RbBaI3 (space group Pnma)
functional: B3LYP
calculated band gap: 5.03 eV

K₂TeOF₄ (space group Cmcm, orthorhombic)
functional: PBE0@PBE
calculated band gap: 7.29 eV

MgPtO2 (space group R-3m)
functional: SCAN
calculated band gap: 0.00 eV

SnO₂, 2D slab, uniaxial strain εyy = -1%, y in-plane and ⊥ shortest lattice vector
functional: HSE06
calculated band gap: 4.53 eV

Hf₃SnO₈ (space group P4̄m2, tetragonal)
functional: WC
calculated band gap: 2.59 eV

ZrTa₃Nb₄N₈ (space group P3m1, trigonal), pressure: 6 GPa
functional: PBE
calculated band gap: 0.00 eV

Hf₂ZrTaSi₄ (space group Pmmm, orthorhombic), pressure: 12 GPa
functional: PBE
calculated band gap: 0.00 eV

ordered AgTa₀.₅Nb₀.₅S₃ (space group Pmc2₁, orthorhombic)
functional: HSE06
calculated band gap: 1.24 eV

HgZnPI (space group Pmm2, orthorhombic), (001)-plane biaxial strain: +2%
functional: mBJ
calculated band gap: 2.04 eV

MnSnCl₆ (space group R3, rhombohedral), (0001)-plane biaxial strain: +3%
functional: HSE06
calculated band gap: 3.18 eV

Rb₂SnF₆ (space group Fm3̄m, cubic)
functional: r2SCAN0
calculated band gap: 9.23 eV

ordered Si₀.₅Ge₀.₅ (space group P3m1, trigonal), uniaxial ε_[0001] = +2%, ε⊥ = 0
functional: HSE06
calculated band gap: 1.01 eV
experiment: Si0.5Ge0.5 (alloy, amorphous): optical gap = 1.43 eV (film, hydrogenated a-Si,Ge:H, about 50 at.% Ge, magnetron sputtered, Tauc plot)